When the reaction Ge-H* + Ru(EtCp)2 → Ge-Ru(EtCp)* + EtCpH (Ru(EtCp)2 = bis(ethylcyclopentadienyl)ruthenium) at a full inhibitor layer of (dimethylamino)trimethylsilane (bound by SiMe3(NMe2) + H* → SiC3H9* + C2H7N; 3.3 per nm²) on Si0.5Ge0.5(100) with Si-OH and Ge-H on every dimer, zigzagging between the two sides of the row (A = 1.22 nm² per cell) is calculated with r2SCAN+rVV10 (remark: not checked against measurements; a structure isn't fully relaxed; from a constrained structure, not a true saddle; one random arrangement of the alloy), the E_TS − E(separated reactants) is 6.04 eV, the activation barrier relative to the adsorbed state is 6.60 eV and the TS energy on the inhibited surface relative to that on the uninhibited surface, each at its best site is 4.93 eV. We ran optB88-vdW//r2SCAN+rVV10 on the reaction O-H* + Hf(NMe2)4 → O-Hf(NMe2)3* + HNMe2 (Hf(NMe2)4 = tetrakis(dimethylamido)hafnium) at a full inhibitor layer of 1,2-ethanedithiol (bound by ethanedithiol + OH* → C2H5S2* + H2O; 3.3 per nm²), less one molecule per cell, on amorphous HfO2 surface bearing 6.7 OH groups per nm² (A = 1.19 nm² per cell) (remark: not checked against measurements; from a constrained structure, not a true saddle; one patch of a glass that a learned potential made) and found that its E_TS − E(separated reactants) is -1.77 eV and its TS energy on the inhibited surface relative to that on the uninhibited surface, each at its best site is 0.25 eV. When the reaction [C4H9S]* + AlHMe2 → Me* + [C4H9S]AlHMe (AlHMe2 = hydridodimethylaluminium) at a full inhibitor layer of butanethiol (bound by BuSH → C4H9S* + ½ H2; 6.1 per nm²) on clean Cu(111) surface (A = 1.48 nm² per cell) is calculated with optB88-vdW//r2SCAN+rVV10 (remark: not checked against measurements; from a constrained structure, not a true saddle; the top may be a constrained point on the way into the layer), the E_TS − E(separated reactants) is 1.78 eV and the activation barrier relative to the adsorbed state is 2.21 eV. When the reaction HfCp(NMe2)3 → Hf(C5H5)(NMe2)2* + NMe2* (HfCp(NMe2)3 = (cyclopentadienyl)tris(dimethylamido)hafnium) at a full inhibitor layer of (dimethylamino)dimethyl(octyl)silane (bound by SiMe2(nOct)(NMe2) → SiC11H26N* + CH3*; 1.3 per nm²) on clean W(110) surface (A = 1.48 nm² per cell) is calculated with rev-vdW-DF2//r2SCAN+rVV10 (remark: not checked against measurements; an unconfirmed saddle; the inhibitors move aside, over an unknown barrier), the E_TS − E(separated reactants) is 1.09 eV, the activation barrier relative to the adsorbed state is 1.92 eV and the TS energy on the inhibited surface relative to that on the uninhibited surface, each at its best site is 3.47 eV. We ran rev-vdW-DF2//r2SCAN+rVV10 on the reaction [C2H3O2]* + Ru(cymene)(chd) → [C2H3O2]Ru(cymene)* + chd (Ru(cymene)(chd) = (1,3-cyclohexadiene)(p-cymene)ruthenium) at a full inhibitor layer of acetic acid (bound by AcOH → C2H3O2* + ½ H2; 5.6 per nm²) on clean TiN(100) (A = 1.78 nm² per cell) (remark: not checked against measurements; from a constrained structure, not a true saddle; its electronic state is in doubt) and found that its E_TS − E(separated reactants) is 4.75 eV and its activation barrier relative to the adsorbed state is 5.25 eV. When the reaction C2H5O* + H2 → EtOH + H* at a full inhibitor layer of ethanol (bound by EtOH → C2H5O* + ½ H2; 5.4 per nm²) on clean Co(0001) surface (A = 1.47 nm² per cell) is calculated with RPBE//r2SCAN+rVV10 (remark: r2SCAN+rVV10 missed its lab check on layers' densities and losses), the E_TS − E(separated reactants) is 0.69 eV, the reaction energy with the products still adsorbed, referenced to the separated reactants is -0.42 eV, the reaction energy from the separated reactants to the separated products is -0.98 eV and the energy cost of desorbing the volatile by-product is -0.55 eV. When the reaction [C6H6N]* + HfCl4 → Cl* + [C6H6N]HfCl3 at a full inhibitor layer of aniline (bound by aniline + OH* → C6H6N* + H2O; 3.3 per nm²), less one molecule per cell, on hydroxylated hexagonal La2O3(0001), with 10.0 OH per nm² (1.20 nm² cell) is calculated with optB88-vdW//r2SCAN+rVV10 (remark: not checked against measurements; from a constrained structure, not a true saddle; the constraint may raise the top; the products lie above the transition state; the slab has a lower form; the surface has many forms, and lower ones may exist), the E_TS − E(separated reactants) is -1.20 eV. We ran optB88-vdW//r2SCAN+rVV10 on the reaction [C4H9S]* + MoO2Cl2 → Cl* + [C4H9S]MoO2Cl at a full inhibitor layer of butanethiol (bound by BuSH → C4H9S* + ½ H2; 7.0 per nm²), less one molecule per cell, on clean Rh(111) surface (A = 0.99 nm² per cell) (remark: not checked against measurements; from a constrained structure, not a true saddle; its electronic state is in doubt; r2SCAN+rVV10's magnetism here may be an artefact; the reference layer relaxed to a lower form; the top may be a constrained point on the way into the layer) and found that its E_TS − E(separated reactants) is 1.08 eV. We ran r2SCAN+rVV10 on the reaction Ir(acac)3 → C15H20IrO6* + H* (by C-H scission; Ir(acac)3 = tris(acetylacetonato)iridium) at a full inhibitor layer of (dimethylamino)trimethylsilane (bound by SiMe3(NMe2) → SiC5H14N* + ½ H2; 1.9 per nm²), less one molecule per cell, on clean Ru(0001) surface (A = 1.57 nm² per cell) (remark: not checked against measurements) and found that its E_TS − E(separated reactants) is -1.40 eV, its activation barrier relative to the adsorbed state is 0.05 eV, its TS energy on the inhibited surface relative to that on the uninhibited surface, each at its best site is 1.86 eV and its reaction energy with the products still adsorbed, referenced to the separated reactants is -1.78 eV. When the reaction O-H* + HfCl4 → O-HfCl3* + HCl at a full inhibitor layer of bis(dimethylamino)dimethylsilane (bound by SiMe2(NMe2)2 + H* → SiC4H12N* + C2H7N; 2.0 per nm²), less one molecule per cell, on model native oxide of Mo: a-MoO3, 4.1 OH nm⁻² (A = 1.46 nm² per cell) is calculated with r2SCAN+rVV10 (remark: not checked against measurements; an unconfirmed saddle; one patch of a glass that a learned potential made), the E_TS − E(separated reactants) is -0.71 eV, the activation barrier relative to the adsorbed state is 0.47 eV and the TS energy on the inhibited surface relative to that on the uninhibited surface, each at its best site is -0.03 eV. When the reaction O-[C5H13O2Si]* + HfCl4 → O-HfCl3* + [C5H13O2Si]Cl at a full inhibitor layer of trimethoxy(propyl)silane (bound by Si(nPr)(OMe)3 + H* → SiC5H13O2* + CH4O; 2.0 per nm²), less one molecule per cell, on model native oxide of W: a-WO3, 4.1 OH nm⁻² (A = 1.46 nm² per cell) is calculated with ωB97M-V//r2SCAN+rVV10 (remark: not checked against measurements; a higher saddle may lie on the way; an unconfirmed saddle; one patch of a glass that a learned potential made), the E_TS − E(separated reactants) is 0.80 eV and the activation barrier relative to the adsorbed state is 2.53 eV. When the reaction [C5H5N]* + Ru(tmm)(CO)3 → [C5H5N]Ru(tmm)(CO)2* + CO (Ru(tmm)(CO)3 = tricarbonyl(trimethylenemethane)ruthenium) at a full inhibitor layer of pyridine (bound by pyridine → pyridine*; 1.9 per nm²), less one molecule per cell, on OH-terminated disordered RuO2 layer on Ru(0001) at 3.8 OH/nm², modelling native ruthenium oxide (A = 1.57 nm² per cell) is calculated with r2SCAN+rVV10 (remark: not checked against measurements; from a constrained structure, not a true saddle; one patch of a glass that a learned potential made; other bonds change too), the E_TS − E(separated reactants) is 1.72 eV. When the reaction [C2H3O2]* + Mo(MeCp)(CO)2(NO) → [C2H3O2]Mo(MeCp)(CO)(NO)* + CO (Mo(MeCp)(CO)2(NO) = dicarbonyl(methylcyclopentadienyl)(nitrosyl)molybdenum) at a full inhibitor layer of acetic acid (bound by AcOH + OH* → C2H3O2* + H2O; 3.4 per nm²), less one molecule per cell, on amorphous SiO2 with 4.1 OH per nm² (1.45 nm² cell) is calculated with r2SCAN+rVV10 (remark: not checked against measurements; from a constrained structure, not a true saddle; one patch of a glass that a learned potential made; the slab has a lower form), the E_TS − E(separated reactants) is 0.86 eV and the activation barrier relative to the adsorbed state is 1.64 eV. When the reaction N-[C6H12BO2]* + HfCl4 → N-HfCl3* + [C6H12BO2]Cl at a full inhibitor layer of pinacolborane (bound by HBpin + H* → BC6H12O2* + H2; 1.7 per nm²) on amorphous Si3N4 with 4.3 NH2 and 4.3 NH per nm² (1.16 nm² cell) is calculated with r2SCAN+rVV10 (remark: not checked against measurements; an unconfirmed saddle; its edge-sharing tetrahedra may be unusually reactive; one patch of a glass that a learned potential made; the slab has a lower form), the E_TS − E(separated reactants) is 0.09 eV and the activation barrier relative to the adsorbed state is 1.71 eV. We ran optB88-vdW//r2SCAN+rVV10 on the reaction O-H* + Hf(NMe2)4 → O-Hf(NMe2)3* + HNMe2 (Hf(NMe2)4 = tetrakis(dimethylamido)hafnium) at a full inhibitor layer of (dimethylamino)trimethylsilane (bound by SiMe3(NMe2) + H* → SiC3H9* + C2H7N; 2.8 per nm²), less one molecule per cell, on wz-CoO(0001) with 5.7 bridging OH nm⁻², as a model of the native oxide on cobalt (A = 1.40 nm² per cell) (remark: not checked against measurements; this method nearly closes the oxide's gap) and found that its E_TS − E(separated reactants) is -0.61 eV, its activation barrier relative to the adsorbed state is 0.06 eV, its reaction energy with the products still adsorbed, referenced to the separated reactants is -1.49 eV and its reaction energy from the separated reactants to the separated products is -1.22 eV. When the reaction HfCp(NMe2)3 → C11H22HfN3* + H* (by C-H scission; HfCp(NMe2)3 = (cyclopentadienyl)tris(dimethylamido)hafnium) on clean Ir(111) surface (A = 1.02 nm² per cell) is calculated with optB88-vdW//r2SCAN+rVV10 (remark: r2SCAN+rVV10 missed its lab check on barriers; crowded by its periodic images), the E_TS − E(separated reactants) is -2.05 eV. When the reaction Hf(NMe2)4 → C8H23HfN4* + H* (by C-H scission, on the surface's metal atoms; Hf(NMe2)4 = tetrakis(dimethylamido)hafnium) at a full inhibitor layer of ethanol (bound by EtOH → C2H5O* + ½ H2; 7.8 per nm²) on bare cubic TaN(100), distorted (A = 1.54 nm² per cell) is calculated with optB88-vdW//r2SCAN+rVV10 (remark: not checked against measurements; from a constrained structure, not a true saddle; its electronic state is in doubt; the ideal slab's distortion is peculiar to this cell), the E_TS − E(separated reactants) is 4.32 eV, the activation barrier relative to the adsorbed state is 5.10 eV and the TS energy on the inhibited surface relative to that on the uninhibited surface, each at its best site is 7.27 eV. When the reaction Hf(NEtMe)4 → Hf(NEtMe)3* + NEtMe* (Hf(NEtMe)4 = tetrakis(ethylmethylamido)hafnium) on amorphous InGaZnO4 surface bearing 6.9 OH groups per nm² (A = 2.33 nm² per cell) is calculated with rev-vdW-DF2//r2SCAN+rVV10 (remark: r2SCAN+rVV10 missed its lab check on barriers; a higher saddle may lie on the way; a lower path may exist; one patch of a glass that a learned potential made; the slab has a lower form), the E_TS − E(separated reactants) is -1.00 eV.